First-principles data

| Formula | Space group | Theory | Work function [eV] |
|---|---|---|---|
| LiNpSb2(102) | P4/nmm, no. 129 | r²SCAN | 3.84 |